| formula | symmetry | case | method | result |
|---|---|---|---|---|
| barium strontium fluoride (BaSrF4) | P4/mmm, tetragonal | - | PET-MAD-S 1.6 (machine-learned potential) | formation energy -4.23 eV per atom |
| Ni8GeSi7 | Pm, monoclinic | +3% biaxial strain in the (100) plane | LAK | density of states within about 0.4 eV of the Fermi level 0.314 states/eV per atom |